We ran r²SCAN on β-BiBO (space group P21/c, No. 14) and found that its nearest-neighbour B–O distance is 1.36 Å and its nearest-neighbour Bi–O distance is 2.23 Å.

We ran r²SCAN on Ni5AlSi2 (space group Pbam, No. 55) and found that its mean Ni Bader volume is 11.7 Å³, its mean Al Bader volume is 4.5 Å³ and its mean Si Bader volume is 11.8 Å³.

When Rb2PdICl3 (space group Amm2, No. 38) is calculated with r2SCAN+rVV10, the calculated VBM–CBM gap is 1.20 eV.

When C7H8O2 (space group P21/c, No. 14) is calculated with r2SCAN+rVV10, the electron effective mass along b is 8.3 m_0 and the electron effective mass m* along a direction tilted 11° from the reciprocal axis a* is 17 m_0.